Relaxed structures from a DFT study of a Si dangling bond (backed by two Si and one Ge) near the interface of SiO2 on Si0.75Ge0.25(110) strained to Si

They can include metastable forms and reference structures, such as a clean host or a free molecule. Learned potentials proposed many of the starting structures, and made any amorphous part.

A reaction's end (Ge24H7O74Si128, net moment 1 μB), relaxed in HSE06:
233
Lattice="10.8886 0 0 0 11.5491 0 -0.1192 0.8476 31.2664" pbc="T T T"
Si 1.519 4.102 0.547
Si 1.473 0.306 0.638
Si 7.963 6.106 0.635
Si 7.922 2.162 0.655
Si 2.843 6.071 0.726
Si 1.446 7.925 0.665
Si 2.728 9.886 0.735
Si 2.874 2.176 0.809
Si 8.093 9.947 0.821
Si 6.629 0.206 0.87
Si 6.71 8.071 0.856
Si 6.726 4.155 0.996
Si -0.003 0.315 2.52
Si 9.483 2.214 2.472
Si 0.023 4.124 2.451
Si 9.482 6.02 2.479
Ge 0.01 7.948 2.592
Si 9.545 9.934 2.633
Si 4.019 6.066 2.748
Si 3.986 9.913 2.717
Si 5.356 0.247 2.802
Si 4.048 2.172 2.803
Ge 5.4 8.004 2.815
Ge 5.389 4.132 2.918
Si 1.23 0.276 4.545
Si 8.161 2.193 4.477
Si 1.283 4.171 4.482
Si 8.203 6.051 4.514
Si 6.79 0.294 4.632
Si 2.66 6.052 4.633
Si 1.298 7.944 4.633
Ge 8.186 9.909 4.615
Ge 2.601 2.204 4.652
Si 6.881 4.133 4.728
Si 6.833 7.949 4.694
Ge 2.635 9.907 4.655
Si 10.855 0.245 6.519
Ge 9.472 2.176 6.492
Ge -0.013 4.158 6.498
Si 4.087 6.049 6.519
Si 9.499 6.097 6.476
Si 5.463 0.257 6.572
Ge 4.08 2.214 6.599
Si 5.474 4.15 6.596
Si -0.026 7.985 6.564
Si 5.435 7.978 6.582
Si 4.084 9.905 6.573
Si 9.514 9.895 6.59
Ge 8.121 6.066 8.429
Ge 1.351 0.275 8.477
Si 6.798 0.274 8.495
Si 2.704 2.225 8.54
Si 8.127 2.194 8.48
Si 1.341 4.11 8.482
Si 6.782 4.105 8.516
Ge 2.716 6.055 8.481
Si 1.344 8.006 8.48
Si 6.754 8.018 8.527
Si 2.741 9.879 8.505
Si 8.147 9.905 8.501
Si 9.496 2.193 10.392
Si -0.003 4.088 10.408
Si 4.083 6.095 10.432
Ge 9.555 6.069 10.397
Si 0.025 8.03 10.432
Si 9.521 9.909 10.412
Si -0.028 11.828 10.438
Ge 5.411 11.822 10.446
Si 4.014 2.206 10.467
Ge 5.419 4.13 10.471
Si 5.435 7.994 10.479
Si 4.042 9.868 10.469
Si 8.14 2.199 12.315
Si 1.327 4.109 12.346
Si 2.682 2.193 12.391
Si 6.792 4.101 12.415
Ge 2.68 6.075 12.352
Ge 8.143 6.061 12.382
Si 1.313 8.033 12.403
Si 6.751 8 12.431
Si 2.715 9.907 12.413
Ge 8.168 9.905 12.383
Si 1.353 11.811 12.351
Si 6.784 11.843 12.398
Ge 9.532 2.224 14.244
Si 4.064 2.179 14.295
Si 5.432 4.078 14.325
Si 0.019 4.161 14.291
Ge 4.111 6.076 14.327
Si 9.542 6.072 14.303
Si -0.02 7.99 14.347
Ge 0.026 11.785 14.341
Si 5.426 11.834 14.317
Si 5.435 8.045 14.388
Si 4.04 9.929 14.38
Si 9.493 9.871 14.371
Si 1.47 4.106 16.144
Ge 8.085 6.064 16.189
Si 6.763 11.834 16.246
Si 2.788 2.174 16.251
Ge 8.21 2.199 16.262
Si 6.752 4.097 16.251
Si 2.737 6.042 16.262
Si 8.085 9.917 16.255
Si 1.366 11.857 16.325
Ge 1.313 7.98 16.356
Si 6.698 8.029 16.383
Si 2.718 9.931 16.363
Si 9.526 5.944 18.044
Si 0.202 4.204 18.059
Si 4.126 2.187 18.196
Si 9.681 2.335 18.165
Si 5.459 4.11 18.215
Si 4.048 5.987 18.196
Si 10.664 7.984 18.239
Si 9.416 9.984 18.162
Si -0.022 11.822 18.245
Si 5.458 11.801 18.2
Si 5.288 7.952 18.356
Si 4.004 9.982 18.365
H 3.209 2.182 19.374
O 8.656 2.755 19.387
O 8.617 5.502 19.354
O 1.051 4.35 19.481
O 6.429 11.731 19.53
O 6.405 4.101 19.573
O 3.13 5.967 19.561
O 8.539 10.131 19.557
O 0.861 11.599 19.618
O 3.13 10.287 19.745
O 6.095 7.69 19.793
Si 7.979 4.127 19.921
Si 1.922 5.345 20.418
Si 0.291 7.934 20.513
Si 7.428 10.872 20.454
Si 1.777 10.66 20.564
O 1.037 6.566 20.991
O 1.084 9.267 20.986
H 9.868 7.961 21.186
Si 6.118 8.203 21.316
O 6.664 9.723 21.3
O 8.268 4.13 21.487
O 8.074 11.907 21.515
O 2.497 4.524 21.676
O 1.962 11.469 21.944
O 4.643 8.231 22.002
O 6.992 7.228 22.294
O 3.082 2.112 22.584
O 4.946 3.978 22.579
Si 3.351 3.695 22.733
Si 8.721 4.602 22.936
Si 7.697 0.836 23.007
O 6.602 2.013 23.027
O 9.183 6.16 23.014
Si 2.074 0.985 23.146
O 9.957 3.72 23.456
Si 8.103 7.276 23.484
O 0.699 1.688 23.634
Si 6.081 3.42 23.602
Si 4.46 8.348 23.602
O 8.427 8.865 23.669
O 9.027 1.276 23.782
O 7.364 4.383 23.815
O 7.023 11.163 23.787
O 3.225 9.296 23.976
Si 10.205 2.292 24.175
O 4.12 6.883 24.223
O 2.935 4.059 24.268
O 5.832 8.922 24.256
Si 7.238 9.713 24.41
O 2.676 11.788 24.458
H 0.419 9.182 24.684
O 0.798 10.048 24.826
O 5.343 3.29 25.049
O 7.832 6.849 25.047
Si 2.391 10.274 24.955
Si 3.894 3.81 25.553
Si 3.6 6.708 25.747
O 10.12 2.54 25.785
O 1.998 6.973 25.843
O 7.594 9.929 25.971
O 10.289 7.141 26.141
O 9.06 4.881 26.348
O 3.99 5.243 26.309
Si 8.806 6.474 26.284
O 3.268 2.692 26.523
O 2.874 10.041 26.492
H 6.654 12.256 26.482
O 4.349 7.844 26.607
Si 0.809 7.035 26.931
Si 9.47 3.443 26.956
Si 6.771 10.891 26.992
O 5.317 10.261 27.211
Si 4.062 9.285 27.277
O 8.141 2.807 27.646
O 8.127 7.039 27.636
O 1.373 1.309 27.798
Si 2.651 2.274 27.937
O 0.923 5.756 27.884
O 1.003 8.299 27.903
O 10.494 3.6 28.203
O 7.488 10.895 28.439
O 9.873 12.033 28.56
O 2.194 3.618 28.723
O 9.682 9.434 28.726
O 3.738 1.452 28.825
Si 0.816 4.464 28.819
O 3.831 8.915 28.85
O 7.286 4.961 28.883
Si 7.444 3.37 28.992
Si 7.408 6.553 28.985
Si 0.545 12.122 28.969
O 5.94 2.791 29.099
O 5.922 7.205 29.104
Si 0.355 9.187 29.066
O 1.115 10.615 29.124
Si 8.935 10.822 29.099
Si 4.785 8.086 29.85
Si 4.814 1.971 29.895
O 8.294 2.996 30.326
O 8.299 6.93 30.294
O 0.673 1.321 30.399
O 0.585 4.873 30.364
O 0.481 8.527 30.532
O 3.863 7.011 30.706
O 8.851 10.918 30.701
O 5.507 0.85 30.804
H 3.535 10.756 30.848
O 4.01 3.008 30.899
H 4.78 4.195 30.931
H 4.79 5.844 30.858
O 5.52 9.084 30.864
O 5.377 5.031 30.992

A reaction's end (Ge24H7O74Si128, net moment 1 μB), relaxed in HSE06:
233
Lattice="10.8886 0 0 0 11.5491 0 -0.1192 0.8476 31.2664" pbc="T T T"
Si 1.41 4.064 0.524
Si 1.494 0.275 0.637
Si 2.973 5.925 0.633
Si 7.923 2.185 0.658
Si 7.982 6.08 0.658
Si 1.503 7.838 0.705
Si 2.747 9.842 0.739
Si 2.858 2.194 0.769
Si 8.064 9.939 0.822
Si 6.634 0.228 0.867
Si 6.7 4.165 0.936
H 3.719 4.568 0.873
Si 6.722 8.033 0.865
Si 0.009 0.298 2.524
Si 9.486 2.187 2.478
Si 10.872 4.116 2.485
Si 9.497 6.034 2.491
Ge 0.031 7.942 2.601
Si 9.549 9.921 2.624
Si 4.003 9.941 2.721
Si 5.344 0.295 2.792
Si 4.032 2.226 2.783
Si 4.056 6.125 2.768
Ge 5.427 8.05 2.833
Ge 5.396 4.171 2.891
Si 8.164 2.19 4.488
Si 1.287 4.172 4.493
Si 8.202 6.051 4.514
Si 1.237 0.276 4.558
Si 6.78 0.299 4.629
Ge 2.609 2.208 4.65
Si 2.661 6.069 4.626
Si 1.299 7.961 4.643
Ge 8.197 9.919 4.611
Si 6.875 4.129 4.707
Si 6.843 7.96 4.708
Ge 2.652 9.915 4.658
Si 10.857 0.254 6.526
Ge 9.474 2.177 6.494
Ge -0.017 4.164 6.501
Si 4.085 6.049 6.517
Si 9.501 6.102 6.477
Si 5.459 0.265 6.572
Ge 4.078 2.217 6.595
Si 5.474 4.152 6.583
Si 5.434 7.98 6.589
Si 10.858 7.997 6.571
Si 4.086 9.907 6.582
Si 9.513 9.907 6.596
Ge 8.123 6.072 8.432
Ge 1.351 0.276 8.482
Si 6.792 0.277 8.498
Si 2.704 2.232 8.536
Si 8.126 2.199 8.477
Si 1.336 4.115 8.487
Si 6.775 4.11 8.513
Ge 2.718 6.06 8.483
Si 1.338 8.007 8.489
Si 6.748 8.016 8.537
Si 2.741 9.881 8.513
Si 8.142 9.909 8.506
Si 9.489 2.195 10.398
Si -0.012 4.092 10.413
Si 4.077 6.097 10.438
Ge 9.546 6.071 10.405
Si 0.018 8.031 10.438
Si 9.513 9.909 10.416
Si -0.036 11.828 10.441
Ge 5.403 11.825 10.449
Si 4.009 2.212 10.47
Ge 5.415 4.134 10.472
Si 5.43 7.996 10.487
Si 4.037 9.869 10.477
Si 8.132 2.201 12.321
Si 2.675 2.195 12.394
Si 1.318 4.109 12.353
Si 6.783 4.101 12.419
Ge 2.673 6.075 12.356
Ge 8.135 6.061 12.389
Si 1.306 8.032 12.411
Si 6.744 8 12.44
Si 2.707 9.908 12.42
Ge 8.16 9.908 12.388
Si 1.344 11.812 12.357
Si 6.775 11.845 12.403
Ge 9.522 2.225 14.249
Si 4.054 2.179 14.297
Si 5.421 4.079 14.328
Si 0.009 4.161 14.298
Ge 4.098 6.075 14.333
Si 9.532 6.071 14.31
Ge 0.015 11.786 14.342
Si 5.416 11.834 14.319
Si -0.03 7.989 14.354
Si 5.425 8.043 14.395
Si 4.031 9.928 14.386
Si 9.484 9.871 14.375
Si 1.457 4.105 16.154
Ge 8.076 6.062 16.197
Si 6.754 11.835 16.246
Si 2.776 2.175 16.251
Ge 8.201 2.202 16.266
Si 6.739 4.097 16.255
Si 2.723 6.042 16.265
Si 8.074 9.917 16.256
Si 1.355 11.856 16.324
Ge 1.298 7.979 16.364
Si 6.69 8.027 16.386
Si 2.705 9.928 16.367
Si 0.195 4.205 18.075
Si 9.514 5.942 18.057
Si 4.113 2.183 18.197
Si 9.671 2.337 18.172
Si 5.441 4.109 18.216
Si 4.035 5.99 18.198
Si 10.649 7.984 18.248
Si 9.405 9.986 18.162
Si -0.033 11.823 18.243
Si 5.445 11.799 18.196
Si 5.283 7.949 18.358
Si 3.996 9.978 18.364
H 3.191 2.176 19.37
O 8.636 2.753 19.384
O 8.601 5.497 19.359
O 1.048 4.351 19.493
O 6.416 11.726 19.521
O 6.387 4.099 19.57
O 3.112 5.98 19.556
O 8.53 10.139 19.553
O 0.857 11.598 19.606
O 3.123 10.286 19.739
O 6.095 7.682 19.784
Si 7.959 4.123 19.928
Si 1.916 5.355 20.43
Si 0.279 7.943 20.523
Si 7.414 10.872 20.453
Si 1.773 10.666 20.562
O 1.021 6.573 20.991
O 1.078 9.274 20.982
H 9.855 7.975 21.192
Si 6.121 8.189 21.314
O 6.657 9.714 21.287
O 8.236 4.117 21.492
O 8.05 11.916 21.505
O 2.504 4.553 21.688
O 1.964 11.485 21.928
O 4.648 8.214 21.996
O 7.004 7.212 22.274
O 3.064 2.136 22.565
O 4.945 3.983 22.597
Si 3.347 3.712 22.749
Si 8.709 4.589 22.939
Si 7.681 0.831 23.007
O 6.586 2.007 23.045
O 9.185 6.142 22.996
Si 2.071 1 23.134
O 9.949 3.703 23.435
Si 8.117 7.268 23.47
O 0.689 1.685 23.624
Si 6.071 3.416 23.625
Si 4.476 8.345 23.601
O 8.449 8.858 23.618
O 9.021 1.26 23.765
O 7.361 4.373 23.829
O 7.016 11.145 23.77
O 3.264 9.325 23.964
Si 10.193 2.281 24.167
O 4.112 6.888 24.221
O 5.869 8.889 24.233
O 2.929 4.064 24.283
Si 7.267 9.694 24.385
O 2.688 11.81 24.436
H 0.425 9.197 24.768
O 0.82 10.068 24.773
Si 2.409 10.295 24.936
O 7.857 6.86 25.037
O 5.328 3.286 25.067
Si 3.885 3.823 25.576
O 10.091 2.532 25.77
Si 3.613 6.731 25.756
O 2.01 6.975 25.861
O 7.673 9.909 25.931
O 10.306 7.147 26.139
O 9.061 4.887 26.334
O 4.005 5.263 26.315
Si 8.818 6.486 26.291
H 6.872 0.729 26.486
O 3.237 2.721 26.549
O 2.873 10.069 26.473
O 4.363 7.89 26.58
Si 9.438 3.437 26.941
Si 0.817 7.028 26.945
Si 6.856 10.891 26.942
O 5.347 10.362 26.997
Si 4.122 9.36 27.216
O 8.12 2.792 27.637
O 8.157 7.069 27.638
O 1.372 1.282 27.82
O 0.898 5.737 27.885
O 1.026 8.28 27.929
Si 2.632 2.274 27.963
O 10.47 3.57 28.18
O 7.497 10.786 28.424
O 9.875 11.971 28.559
O 3.733 1.475 28.847
O 2.146 3.603 28.759
Si 0.767 4.445 28.814
O 7.321 4.977 28.768
O 3.97 9.085 28.797
O 9.708 9.377 28.801
Si 7.422 3.399 28.973
Si 7.378 6.565 28.963
O 5.919 7.264 29.002
Si 0.543 12.084 28.984
O 5.919 2.828 29.085
Si 0.389 9.146 29.113
Si 8.937 10.765 29.111
O 1.128 10.585 29.169
Si 4.769 8.087 29.796
Si 4.795 2.04 29.915
O 8.266 3.034 30.32
O 8.25 6.913 30.301
O 0.654 1.284 30.419
O 0.469 4.845 30.356
O 3.632 7.178 30.496
O 0.538 8.469 30.572
O 8.824 10.918 30.707
O 5.505 0.909 30.813
H 4.895 4.582 30.76
O 3.979 3.054 30.902
O 5.612 5.218 30.888
O 5.516 8.99 30.904
H 3.57 10.723 30.867
